Computed values

With HSE06-D3//r2SCAN+rVV10, we obtain for pyridine adsorbed on bare α-quartz SiO2(0001), closed by siloxane bridges (coverage 0.70 × 10¹⁴ cm⁻², molecular state) (remark: not checked against measurements) an adsorption energy (negative if bound) of -0.46 eV.
With r2SCAN+rVV10, we obtain for CH3F adsorbed at the fluorinated (0001) face of α-Al2O3, 15.3 bridging F per square nanometre (coverage 0.73 × 10¹⁴ cm⁻², molecular state) (remark: not checked against measurements) an adsorption energy (negative if bound) of -0.21 eV.
With rev-vdW-DF2, we obtain for CH2F2/TiN(100), clean surface (coverage 0.86 × 10¹⁴ cm⁻², molecular state) (remark: the same calculation in r2SCAN+rVV10 missed its lab check; the program warned about an electronic state) an adsorption energy (negative if bound) of -0.36 eV.
Calculations on CH3C(CH2)CH3 adsorbed on the Si-terminated (10-11) surface of hexagonal MoSi2 with optB88-vdW//rev-vdW-DF2 (remark: the same calculation in rev-vdW-DF2 missed its lab check) yield an adsorption energy (negative if bound) of -1.31 eV and a formation energy (against CH4(g) and H2(g)) of 1.96 eV.
With r2SCAN+rVV10//rev-vdW-DF2, we obtain for the SiH2Br2/Mo(111) adsorption system (remark: the same calculation in rev-vdW-DF2 missed its lab check; some starts fell apart, so it may be short-lived) an adsorption energy (negative if bound) of -1.02 eV and a formation energy (against HBr(g), SiH4(g) and H2(g)) of -2.61 eV.
With rev-vdW-DF2, we obtain for NH3 on acac-precovered Ir(111) (3.1 acac/nm²) (1.61 nm² cell, acac: acetylacetonate) (remark: this method missed its lab check on clean surfaces; the layer rearranges into a higher form than its reference, and a lower one may exist; the layer has a lower arrangement that the search missed; the search may have missed a lower arrangement of the layer) an adsorption energy (negative if bound) of -0.84 eV.
Calculations on Pt(MeCp)Me3 adsorbed on fluorinated monoclinic HfO2(001), with 7.6 bridging F per nm² (coverage 0.95 × 10¹⁴ cm⁻², molecular state) with HSE06-D3//r2SCAN+rVV10 (remark: not checked against measurements; one of several forms of this termination; the surface is metastable, as it has a lower form) yield an adsorption energy (negative if bound) of -1.06 eV.
With RPA@PBEsol//r2SCAN+rVV10, we obtain for SiCl4 adsorbed at the bare (10-10) face of β-Si3N4 (coverage 0.76 × 10¹⁴ cm⁻², molecular state) (remark: not checked against measurements; at best metastable, as a reacted form is lower in r2SCAN+rVV10) an adsorption energy (negative if bound) of -0.61 eV.
Calculations on AlMe3 adsorbed on Ge(111), with one Cl on each top Ge atom (coverage 0.80 per nm², intact) with r2SCAN+rVV10 (remark: not checked against measurements; counts from the monomer, though the vapour can be largely dimers) yield an adsorption energy (negative if bound) of -0.37 eV.
Calculations on B2H6 adsorbed on bare Si(100), with buckled dimers (p(2×2)) (coverage 0.85 per nm², intact) with r2SCAN+rVV10 (remark: this method missed its lab check; at best metastable, as a reacted form is lower in r2SCAN+rVV10) yield an adsorption energy (negative if bound) of -0.42 eV.
Calculations on SiBr3CH3 on Si-terminated TiSi(210) (b < c < a setting) with optB88-vdW//rev-vdW-DF2 (remark: the same calculation in rev-vdW-DF2 missed its lab check) yield an adsorption energy (negative if bound) of -0.87 eV and a formation energy (against CH4(g), SiH4(g), HBr(g) and H2(g)) of -3.19 eV.
With r2SCAN+rVV10, we obtain for SiH2Cl2 adsorbate on a fluorinated m-ZrO2(-111) slab, 18.0 F atoms/nm² (coverage 0.75 × 10¹⁴ cm⁻², molecular state) (remark: not checked against measurements; the surface is metastable, as it has a lower form) an adsorption energy (negative if bound) of -0.45 eV.
With RPBE//rev-vdW-DF2, we obtain for SiHF3 adsorbed on the Ni/Si termination of NiSi(111) (remark: the same calculation in rev-vdW-DF2 missed its lab check) an adsorption energy (negative if bound) of 0.09 eV and a formation energy (against HF(g), SiH4(g) and H2(g)) of -3.43 eV.
With ωB97M-V//r2SCAN+rVV10, we obtain for Sn(NMe2)4 adsorbed on hydroxylated hexagonal La2O3(0001), with 10.0 OH per nm² (coverage 0.83 per nm², intact) (remark: not checked against measurements; one of several forms of this termination; the surface is metastable, as it has a lower form; a bond of the surface opens) an adsorption energy (negative if bound) of -1.57 eV.
Calculations on CdMe2 adsorbed on bare Cu(111) (coverage 1.14 × 10¹⁴ cm⁻², molecular state) with rev-vdW-DF2 (remark: the same calculation in r2SCAN+rVV10 missed its lab check; at best metastable, as a reacted form is lower in r2SCAN+rVV10) yield an adsorption energy (negative if bound) of -0.58 eV.
Calculations on iPrOH adsorbed on Co(0001), with a full layer of H in fcc hollows (coverage 1.19 × 10¹⁴ cm⁻², molecular state) with r2SCAN+rVV10 (remark: not checked against measurements) yield an adsorption energy (negative if bound) of -0.38 eV.